| Crystal | Space group | Functional | E_form [eV/atom] |
|---|---|---|---|
| KNb3O8 | Cmcm | r2SCAN | -2.85 |
| MgMnB2O5 | P-1, #2 | r2SCAN | -2.59 |
| Sr5Ge2Bi | I4/mcm, #140 | r2SCAN+rVV10 | -0.85 |
| Ca3Ga3Ge2TaO14 | P321, #150 | HSE06 | -2.44 |